Formula	Symmetry	Method	ω_max [cm-1]	First moment of the normalized phonon density of states [cm-1]	Debye temperature from the mean lattice vibrational frequency [K]	Maximum phonon gap width Δω_max [cm-1]	Vibrational energy at 0 K [meV atom⁻¹]	cv at 298 K [J/(g K)]
WGe2	Pnma	r²SCAN	286	189	362	0	35.1	0.211